Computed values

Q: What does SCAN+rVV10 give for MnMo5Ru2C4N4 (P3m1, trigonal) (close pair)?
A: The density of states within about 0.4 eV of the Fermi level is 0.521 states/eV per atom.